the RPA on the rivals' mixture (on r2SCAN's orbitals) gives CuMg$_{2}$NiO$_{4}$ (Imma) an energy above the mixture of competing phases (RPA) of 59 meV per atom.
the RPA on the rivals' mixture (on r2SCAN's orbitals) gives Si(BF$_{4}$)$_{2}$F$_{2}$ (I$\bar{4}$m2) an energy above the mixture of competing phases (RPA) of 120 meV per atom.